First-principles data

When MgS (No. 156) is calculated with DFT (r2SCAN), the effective mass of electrons is 0.29 m₀.
When ordered NaTaSe1.5S0.5 (No. 156) ((0001)-plane biaxial strain: +1%) is calculated with hybrid DFT (HSE06), the effective mass of electrons is 0.48 m₀.